DFT results

orthorhombic Mg2GaPN4 (Pmn21, No. 31) / DFT-PBEsol / lowest Γ-point phonon frequency excluding acoustic modes (imaginary reported as negative) 148.6 1/cm / average high-frequency dielectric constant 4.726 / directionally averaged long-wavelength refractive index 2.174
SrAl4S7 (C2/c) / DFT (LDA) (remark: doubtful) / hole conductivity effective mass (directional harmonic mean) 0.948 mₑ
monoclinic ordered Mg0.6Zn0.4S (C2/m, No. 12) / r2SCANh / calculated Eg^dir 2.539 eV
BeCdO2 (I-42d), +2% uniaxial strain along [100] / SCAN+rVV10 / total energy per atom referenced to zero strain 1.727 meV per atom / σ (uniaxial, tension positive) 2.680 GPa
monoclinic Tl2In3P3S3 (Pm, No. 6) / DFT-HSE06 / mean atomic volume 27.5 Å³ per atom
orthorhombic NbGa (Cmcm, No. 63), ε_biax = -1.5% in the (010) plane, all other strains zero / HSEsol (remark: doubtful: the average over energy may be far from the value at the Fermi level itself, and can even change the other way) / DOS near EF (about ±0.2 eV) 0.185 states/eV per atom
trigonal NbW4Mo (P3m1, No. 156) / DFT-PBEsol / Voigt–Reuss–Hill shear modulus 135.2 GPa / VRH Young's modulus 351.4 GPa / C11 465.7 GPa / C12 197.6 GPa / C13 210.6 GPa / C33 453.2 GPa
orthorhombic ScInAuAl (Pmmm, No. 47) / DFT (LDA) (remark: doubtful: it includes the strain energy of another functional's geometry) / ΔHf -0.55 eV per atom